First-principles data

HgGa4As4S (R3m), (11-20) surface, 4.0 Å film / HSE06 (remark: doubtful: the cells may differ in a second way, such as a distortion that only some of them made, so their differences needn't come from the stated change) / computed band gap: 2.3 eV